First-principles data

compound & system & method & remark & median permeation activation energy E$_P$ (5 cells, maximum along the most favorable pathway through the glass, measured from the free gas) [eV] & energy barrier for diffusion along the easiest path through the glass (highest point minus lowest-energy site, median of 5 supercells) [eV] \\
\hline
amorphous-phase ZrSiO$_4$ & one Ne atom & r2SCAN on r2SCAN+rVV10 geometries & not checked against measurements; a learned potential made the glass & 1.31 & 1.27 \\